DFT results

[AM05] Nb1 P4 Ta1 (Cm, #8), neutral missing Nb atom, 36-atom supercell, elemental reference states (remark: doubtful: it includes the strain energy of another functional's geometry): defect formation enthalpy ΔHf = 6.14 eV
[LDA] zinc-blende InP (F-43m), neutral In vacancy, 32-atom cell, In-rich (remark: doubtful: it includes the strain energy of another functional's geometry): defect formation enthalpy ΔHf = 4.65 eV
[PET-MAD-S 1.6 (machine-learned potential)] Si2 Ta1 Ti1 (P6̄m2, #187), neutral missing Si atom, 36-atom supercell, elemental reference states: defect formation enthalpy ΔHf = 0.89 eV
[MS2] Ge5 N8 Si1 (I4̄, #82), neutral O interstitial, 28-atom supercell, elemental reference states (remark: doubtful: it includes the strain energy of another functional's geometry): defect formation enthalpy ΔHf = 1.18 eV
[r²SCAN] TaMoCo3Ni3 (Amm2), neutral Co-on-Mo antisite, 32-atom cell, from the pure elements (remark: doubtful: it includes the strain energy of another functional's geometry): defect formation enthalpy ΔHf = -0.02 eV
[GGA-PBEsol] Ag1 Al2 Co1 (P4/mmm, #123), neutral missing Co atom, 32-atom supercell, elemental reference states: defect formation enthalpy ΔHf = 0.95 eV
[PBE+D4] SC16 GaAs (Pa3̄, #205), neutral missing As atom, 32-atom simulation cell, Ga-rich chemical potentials (remark: doubtful: it includes the strain energy of another functional's geometry): defect formation enthalpy ΔHf = 1.91 eV
[r2SCAN+D3(BJ)] W2Mo2SSe7 (Cm), neutral Li interstitial, 24-atom cell, from the pure elements (remark: doubtful: it includes the strain energy of another functional's geometry): defect formation enthalpy ΔHf = -0.40 eV
[optB86b-vdW] Ga2AlN3 (Imm2), neutral Ga-on-Al antisite, 30-atom cell, from the pure elements (remark: doubtful: it includes the strain energy of another functional's geometry): defect formation enthalpy ΔHf = 1.96 eV
[r²SCAN] Co1 Ni1 Si4 (Imma, #74), neutral Co antisite on the Ni site (site 1 of 2), 24-atom supercell, elemental reference states (remark: doubtful: it includes the strain energy of another functional's geometry): defect formation enthalpy ΔHf = -0.01 eV
[LAK] reidite (ZrSiO₄), neutral missing Zr atom, 24-atom supercell, elemental reference states (remark: doubtful: it includes the strain energy of another functional's geometry): defect formation enthalpy ΔHf = 18.12 eV
[GGA-PBE] Al1 Ga5 N6 (P31m, #157), neutral Al self-interstitial, 36-atom supercell, elemental reference states: defect formation enthalpy ΔHf = 6.76 eV
[GGA-PBE] ZrN (P63/mmc), neutral N vacancy, 36-atom cell, N-rich (remark: doubtful: it includes the strain energy of another functional's geometry): defect formation enthalpy ΔHf = 3.33 eV
[MACE-MPA-0 (machine-learned potential)] Co1 Lu1 Mn1 Si2 (I4̄m2, #119), neutral missing Co atom, 25-atom supercell, elemental reference states: defect formation enthalpy ΔHf = 2.26 eV
[MACE-MPA-0+D3(BJ) (machine-learned potential)] Hf2 O8 Ti1 Zr1 (I4̄2m, #121), neutral missing O atom (4-fold site), 24-atom supercell, elemental reference states: defect formation enthalpy ΔHf = 5.37 eV
[PET-OMat-S (machine-learned potential)] Al3 As2 P1 (Cm, #8), neutral missing As atom (site 3 of 4), 36-atom supercell, elemental reference states: defect formation enthalpy ΔHf = 3.65 eV
[PET-OMat-S+D3(BJ) (machine-learned potential)] Sb2Te3 (R-3m), neutral Sb vacancy, 35-atom cell, Sb-rich: defect formation enthalpy ΔHf = 1.16 eV
[GGA-PBE] Ag1 Li1 O1 (P4̄2m, #111), neutral missing Li atom, 24-atom supercell, elemental reference states: defect formation enthalpy ΔHf = 3.06 eV
[MACE-MPA-0 (machine-learned potential)] wurtzite AlN, neutral missing N atom, 36-atom simulation cell, Al-rich chemical potentials: defect formation enthalpy ΔHf = 2.46 eV
[PET-OMat-S (machine-learned potential)] Hf1 Ti1 W4 (F4̄3m, #216), neutral Hf antisite on the W site, 24-atom supercell, elemental reference states: defect formation enthalpy ΔHf = 0.97 eV
[GGA-PBE] rock-salt TiN (Fm-3m), neutral N interstitial, 32-atom cell, Ti-rich (remark: doubtful: it includes the strain energy of another functional's geometry): defect formation enthalpy ΔHf = 9.16 eV
[LDA] Co1 Li1 N2 Sr2 (P4₂/mnm, #136), neutral missing Co atom, 24-atom supercell, elemental reference states (remark: doubtful: it includes the strain energy of another functional's geometry): defect formation enthalpy ΔHf = 2.28 eV
[LDA] HfZrNi2Sn2 (R3m), neutral Ni vacancy (next to 1 Hf, 4 Sn and 3 Zr), 24-atom cell, from the pure elements: defect formation enthalpy ΔHf = 2.26 eV
[vdW-DF-cx] Al1 Ga2 N4 Sc1 (P4̄2m, #111), neutral Sc antisite on the Al site, 32-atom supercell, elemental reference states (remark: doubtful: it includes the strain energy of another functional's geometry): defect formation enthalpy ΔHf = -0.26 eV